| Formula | Symmetry | System | Method | Result |
|---|---|---|---|---|
| H1 I2 K3 | P4/mmm, #123 | on the lattice of Rb3HI2 | PBE+D3(BJ) | lowest zone-center optical phonon frequency (negative if imaginary) -114.0 cm^-1 |
| CaNi2O4 | Cmcm | - | r2SCAN meta-GGA | magnetization M 0.29 Bohr magnetons per atom |